When neutral helium at an interstitial site in δ3-molybdenum mononitride (32-atom simulation cell, N-rich chemical potentials) is calculated with r2SCAN+rVV10, the formation energy E_f is 4.35 eV. When InGa2N3 in Cmc21 is calculated with PBE+D3 (remark: doubtful: it includes the strain energy of another functional's geometry), the ΔHf is -0.29 eV/atom. When the (100) surface of TiNbO4 in I-4m2 (7.8 Å film) is calculated with r2SCAN+rVV10, the vacuum work function is 3.79 eV. When the (0001) surface of hexagonal La2O3 in P-3m1 (6.0 Å film) is calculated with DFT-PBEsol, the electron affinity (EA) is 1.69 eV. In the lab, La2O3 (P-3m1) shows an electron affinity of 1.9 eV.